1. tetragonal BrCa2FeO3 [P4/nmm]: r2SCAN+U+rVV10 largest atomic moment 3.76 μB, magnetisation 0.00 T, lead of parallel spins over the best other order -224 meV per magnetic atom
2. MnNb2S4 [Pc]: HSE06+D3 calculated band gap 0.88 eV